With DFT (PBE), we obtain for Mn₂HfP [I4₁/amd, no. 141] a ΔEf of -0.77 eV/atom. Calculations on Hg₅ZnP₂BiAs [Amm2, no. 38] with PET-MAD-S 1.6 (machine-learned potential) yield a ΔEf of 0.17 eV/atom. Calculations on SnSi₇Ge₈ [Pm, no. 6] with DFT (PBEsol) yield a ΔEf of 0.04 eV/atom. Calculations on Re₂W [Fmmm, no. 69] with DFT (PBE) (remark: doubtful: it includes the strain energy of another functional's geometry) yield a ΔEf of 0.20 eV/atom.